First-principles data

| Formula | Space group | Case | Theory | Remark | Result |
|---|---|---|---|---|---|
| oxidative attack of H2O2 on the Si–Si bond of Si(OH)3–SiH2F (a cluster representing silicon) in water | - | multistep oxidation in 1 M etchant with 3 extra explicit solvent waters | ωB97M-V/C-PCM//B3LYP-D4 | this method missed its lab check; the change with temperature is unreliable | log10 of the pseudo-first-order Eyring rate constant per bond in s⁻¹ at 80 °C and 1 mol/L etchant 1.5 |
| RhSi | Pnma, #62 | interstitial Ti diffusion, lattice parameters b < a < c | RPBE on r2SCAN geometries | not checked against measurements | migration energy along [010] 0.40 eV; migration barrier within the (100) plane 0.78 eV; activation energy for migration in three dimensions 1.12 eV; solution energy at the highest saddle point, relative to bulk Ti 2.86 eV |